Calculated properties

ThZr2F12 (space group C2/m) by r²SCAN => computed smallest same-k valence-to-conduction gap with SOC 6.51 eV
CaMnRhAs2 (space group I-4m2) by r²SCAN => mean Bader charge on calcium atoms 1.44 e, mean Bader charge on manganese atoms 0.81 e, mean Bader charge on rhodium atoms -0.54 e, mean Bader charge on arsenic atoms -0.85 e